Crystal, Symmetry, Case, experiment, Theory, Remark, Result
orthorhombic MnFeCoNi, "Pmm2, orthorhombic", -, "MnFeCoNi (fcc, Fm-3m): saturation moment per atom 0.19 μB (as-cast, not at 0 K)", PBEsol, -, magnetization M 0.91 μB per atom
trigonal Ga₅AlSb₆, "P3m1, trigonal", "neutral vacancy on the Sb sublattice (V_Sb) (site 4 of 6), supercell of 36 atoms", -, PBE, doubtful, net spin magnetic moment per cell 0.333 μB; largest single-site spin moment (m_max) 0.023 μB
monoclinic LuScSi₂O₇, "C2, monoclinic", -, -, r2SCAN, doubtful: it includes the strain energy of another functional's geometry, E_form -3.47 eV atom⁻¹
HfZrGeSiO8, Pm, -, -, SevenNet-l3i5+D3(BJ) (machine-learned potential), -, mean atomic volume 10.7 Å3/atom
monoclinic Hf₂MoWO₁₀, "Cm, monoclinic", -, -, WC, -, calculated band gap 0.56 eV
hexagonal molybdenum mononitride, "P6₃/mmc, hexagonal", "neutral vacancy on the Mo sublattice (V_Mo) (site 1 of 2), supercell of 32 atoms, under nitrogen-rich conditions", -, TPSS, doubtful: it includes the strain energy of another functional's geometry, E_f 0.08 eV
tetragonal ordered Sn₀.₅Si₀.₅S₂, "P-4m2, tetragonal", -, -, PBE+D3(BJ), -, cell length a 3.531 Å; c 10.97 Å
orthorhombic Cd₄SSeTe₂, "Pmm2, orthorhombic", -, -, WC, doubtful: it includes the strain energy of another functional's geometry, E_form -0.46 eV atom⁻¹
rhombohedral ordered Na₀.₅Li₀.₅Cl (11-20), "R-3m, rhombohedral", 11.3 Å thin film, -, PBE+D3(BJ), -, conduction band minimum below the vacuum level 1.78 eV
orthorhombic platinum disulfide (001), "Pnnm, orthorhombic", 7.4 Å thin film, -, PBEsol, -, conduction band minimum below the vacuum level 4.38 eV
rhombohedral ZrTaCN (11-20), "R3m, rhombohedral", 6.4 Å thin film, -, MS2, -, D(E) averaged from about 0.2 eV below to about 0.2 eV above E_F 0.425 states/eV per atom
wurtzite cadmium sulfide (10-10), "P6₃mc, hexagonal", 10.9 Å thin film, -, PET-OMat-S (machine-learned potential), -, surface energy 0.32 J m-2
Cs2PdC2, P-3m1, "(11-20) surface, 5.8 Å film", -, PBE, -, surface energy 0.14 J m-2
B2 cobalt aluminide, "Pm-3m, cubic", -, -, r2SCAN, -, mean atomic volume 11.3 Å3/atom
orthorhombic Fe₂CoNi (110), "Pmmm, orthorhombic", 8.1 Å thin film, -, LDA, doubtful: it includes the strain energy of another functional's geometry, surface energy 3.06 J m-2
Sn3PtSe8, C2/m, "sheet, 1 layer", -, rev-vdW-DF2, -, mean NN distance 2.609 Å; thickness between the outermost atoms 3.267 Å; cell length a 6.587 Å; cell length b 7.618 Å